1. o-HfO₂ (Pca2₁), complex of a substitutional fluorine impurity at the oxygen site and the hafnium vacancy: PBE0 (remark: F_O–v_Hf(-5) may not be converged; F_O–v_Hf can rearrange into a lower defect; v_Hf(-4) may not be converged; v_Hf can rearrange into a lower defect) complex binding energy (F_O[-1] + V_Hf[-4] -> (F_O–V_Hf)[-5], isolated defects minus complex) 0.63 eV
2. CsCoCl3·2H2O (Pcca), (001) surface, ending in 2 H over 2 Cl: r2SCAN+U mean of the two principal surface stresses (tension positive) 0.2 N/m
3. zinc-blende ZnSe (F-43m), Br on Se's site: hybrid DFT (HSE06) donor level (+1/0) above Ev 2.40 eV, donor ionization energy (+1/0) 0.02 eV
4. K₂Be(SeO₄)₂·2H₂O (100) (P2₁/c), O-terminated, with O and H beneath: DFT (r2SCAN) computed band gap at the surface 4.14 eV
5. Cu₀.₁₂₅Ni₀.₈₇₅O (Fm-3m), random-alloy phase: r2SCAN+U average Ni–O nearest-neighbor distance 2.09 angstrom, average Cu–O nearest-neighbor distance 2.11 angstrom
6. barium tungsten sulfide (BaWS₄) (P2₁/c), (001) surface, S-terminated, with S and S beneath, from the bulk band edges: r2SCAN+rVV10 ionization potential (IP) 6.48 eV
7. Pt₀.₂₆₇Ge₀.₇₃₃Te (R3m), random-alloy phase: r2SCAN+rVV10 average Ge–Te nearest-neighbor distance 2.93 angstrom, average Pt–Te nearest-neighbor distance 2.80 angstrom
8. SrCF (C2/m): r2SCAN with HSE06 band edges p-type Fermi-level pinning energy relative to the valence band maximum 3.35 eV, depth of the n-type pinning level below EC -0.03 eV
9. AgCuGeSe₃ (001) (Cc), terminated by 2 Se, with Se beneath and, on the other side, Cu-terminated, with Ag beneath: DFT (r2SCAN) mean surface energy γ 0.36 J/m^2, mean direction-averaged surface stress (tensile positive) 0.4 N/m
10. L12 Fe3Ga (Pm-3m), dilute Al solute: DFT (r2SCAN) (remark: it replaces Ga) solution energy E_sol at solute saturation 0.06 eV, ΔV on adding the solute 0.1 Å³ per solute atom, solute magnetic moment -0.2 μ_B
11. CrVO4-type InVO₄, substitutional chlorine impurity at the oxygen site, site (0, 0.25, 0.05), multiplicity 8, Wyckoff letter f: hybrid DFT (HSE06) donor level (+1/0) above Ev 2.68 eV, donor ionization energy (+1/0) 2.03 eV
12. alpha′H-Ca₂SiO₄ (010), terminated by half a layer of Ca, with O beneath, from the bulk band edges: hybrid DFT (HSE06) ionization potential (IP) 5.97 eV